We ran HSE06//r²SCAN+rVV10 on InP(110) slab, initially bare, with O surface coverage of 16.3 atoms per square nanometre (simulation cell with a 1.47 nm² cross-section parallel to the surface) (remark: a rebuilt layer, which a real surface needn't reach; r2SCAN+rVV10 missed its lab check on level shifts) and found that its change in the vacuum level from the unmodified surface, with potentials aligned deep in the slab is 1.28 eV.
We ran RPBE//r²SCAN+rVV10 on initially bare GaN(10-10), after replacing 2 N by 3 O at 2.0 places per nm² (simulation cell with a 0.99 nm² cross-section parallel to the surface) and found that its change in the vacuum level from the unmodified surface, with potentials aligned deep in the slab is 0.93 eV.